Simulation summary

RPBE on rescaled PBEsol geometries predicts that the open step along [11-2] on the (111) surface of Rh (Fm-3m) (unreconstructed, one layer high) (remark: not checked against measurements; not resolved from the numerical error) has a step-step repulsion coefficient A (in an energy per length of A/w² for terraces of width w) of 287 meV Å. DFT (PBEsol) predicts that the open step along [11-2] on the (111) surface of Ir (Fm-3m) (unreconstructed, one layer high) (remark: not checked against measurements; not resolved from the numerical error) has a step-step repulsion coefficient A (in an energy per length of A/w² for terraces of width w) of 536 meV Å. LDA on rescaled PBEsol geometries gives the open ledge with line direction [11-2] on the (111)-oriented surface of Cu (Fm-3m, cubic) (single-layer height, without reconstruction) (remark: not checked against measurements; fitted to a few narrow terraces) a step-step repulsion coefficient A (in an energy per length of A/w² for terraces of width w) of 147 meV Å.